| crystal | space group | system | theory | remark | result |
|---|---|---|---|---|---|
| TiAuIn2 | P4/mmm, tetragonal | Pb dopant on an In site, site fraction 1/16 | hybrid DFT (HSE06) | - | density of states within about 0.4 eV of the Fermi energy 0.431 states/eV per atom |
| CuZn3Ga | Cmcm | - | HISS | - | computed energy gap 0.0 eV |
| (110) Ba3Mg4La surface | P4/mmm, tetragonal | t_film = 14.6 Å | HSEsol | doubtful: it includes the strain energy of another functional's geometry | surface energy γ 0.5 J m-2 |
| Mg6NiO8 | Fm-3m, cubic | neutral antisite Ni on the Mg sublattice, simulation box of 30 atoms | DFT (r2SCAN) | - | average outward relaxation of the first-neighbor shell around the defect 0.001 Å; maximum change in position of a host atom 0.012 Å |
| Na2TiO3 | C2/c | - | LAK | - | computed energy gap 4.4 eV |
| CsHgInCl6 | P312 | (11-20) surface, 13.5 Å film | hybrid DFT (HSE06) | - | E_vac − E_CBM 3.9 eV |
| (10-11) Pt2AuSn4 surface | R-3m, rhombohedral | t_film = 11.3 Å | hybrid DFT (HSE06) | doubtful | work function 4.4 eV |
| (010) BaPbHgO2Br2 surface | Cm, monoclinic | t_film = 8.2 Å | HISS+SOC | - | computed min. direct gap 4.141 eV |